r2SCAN gives barium nickel arsenide (BaNi6As2) (P4/mmm) a colour CIELAB (L*) of 80, a colour CIELAB (a*) of 1, a colour CIELAB (b*) of 10 and a colour CIELAB (C*) of 10. r2SCAN gives intermetallic Pt9In2Al (P4/mmm) a colour CIELAB (L*) of 85, a colour CIELAB (a*) of -5, a colour CIELAB (b*) of 2 and a colour CIELAB (C*) of 6. r2SCAN predicts that Pt2Ga2Al (P-3m1) has a colour CIELAB (L*) of 71, a colour CIELAB (a*) of 2, a colour CIELAB (b*) of -6 and a colour CIELAB (C*) of 6. r2SCAN predicts that intermetallic MgNiGa4 (Cmcm) has a colour CIELAB (L*) of 87, a colour CIELAB (a*) of -1, a colour CIELAB (b*) of 2 and a colour CIELAB (C*) of 2. r2SCAN predicts that intermetallic Fe3NiAl4 (P4/mmm) has a colour CIELAB (L*) of 77, a colour CIELAB (a*) of 3, a colour CIELAB (b*) of 4 and a colour CIELAB (C*) of 5. r2SCAN gives BaNiZn2Ga (P4/mmm) a colour CIELAB (L*) of 80, a colour CIELAB (a*) of -2, a colour CIELAB (b*) of -2 and a colour CIELAB (C*) of 3. r2SCAN predicts that strontium platinum gold germanide (Sr2Pt4AuGe3) (P-4m2) has a colour CIELAB (L*) of 77, a colour CIELAB (a*) of 5, a colour CIELAB (b*) of 3 and a colour CIELAB (C*) of 5. r2SCAN predicts that intermetallic Sr3Zn9In2 (Immm) has a colour CIELAB (L*) of 86, a colour CIELAB (a*) of -1, a colour CIELAB (b*) of 1 and a colour CIELAB (C*) of 2. r2SCAN predicts that lutetium iridium silicide (LuIrSi) (Pnma) has a colour CIELAB (L*) of 71, a colour CIELAB (a*) of 0.00, a colour CIELAB (b*) of -2 and a colour CIELAB (C*) of 2. r2SCAN gives intermetallic Mg3Ag2Zn2Ga4 (P-3m1) a colour CIELAB (L*) of 87, a colour CIELAB (a*) of -2, a colour CIELAB (b*) of 0.00 and a colour CIELAB (C*) of 2. r2SCAN predicts that intermetallic MgPd5Au6 (Immm) has a colour CIELAB (L*) of 80, a colour CIELAB (a*) of 1, a colour CIELAB (b*) of 5 and a colour CIELAB (C*) of 5. r2SCAN predicts that rhodium zinc arsenide (Rh4Zn3As) (P4/mmm) has a colour CIELAB (L*) of 78, a colour CIELAB (a*) of 0.00, a colour CIELAB (b*) of -1 and a colour CIELAB (C*) of 1. r2SCAN predicts that CsCl-type LaHg (Pm-3m) has a colour CIELAB (L*) of 86, a colour CIELAB (a*) of -7, a colour CIELAB (b*) of 13 and a colour CIELAB (C*) of 15. r2SCAN predicts that intermetallic Mg5Rh6Al (Immm) has a colour CIELAB (L*) of 78, a colour CIELAB (a*) of 2, a colour CIELAB (b*) of 4 and a colour CIELAB (C*) of 4. r2SCAN+rVV10 gives Ba2Ge2Bi (P4/mbm) a colour CIELAB (L*) of 77, a colour CIELAB (a*) of -4, a colour CIELAB (b*) of 6 and a colour CIELAB (C*) of 7. r2SCAN predicts that intermetallic YCu2In3 (P6/mmm) has a colour CIELAB (L*) of 83, a colour CIELAB (a*) of 1, a colour CIELAB (b*) of 3 and a colour CIELAB (C*) of 4.